Simulation summary

HSE06 + SOC predicts that free holes in RbKS (rubidium potassium sulfide) [Pnma, #62] has a thermopower at 600 K for a doping level of 1e+18 cm⁻³ of 798 μV/K, a thermopower at 600 K for a doping level of 1e+19 cm⁻³ of 599 μV/K, a thermopower at 600 K for a doping level of 1e+20 cm⁻³ of 402 μV/K and a thermopower at 600 K for a doping level of 1e+21 cm⁻³ of 215 μV/K.